First-principles data

AlCu (Pm-3m, no. 221) by revTPSS (remark: doubtful: it includes the strain energy of another functional's geometry) -> energy relative to the P-1 phase 52.19 meV/atom
Al2SiO5 (C2/c) by PBE+D3 (remark: doubtful: it includes the strain energy of another functional's geometry) -> energy relative to the P-1 phase 65.75 meV/atom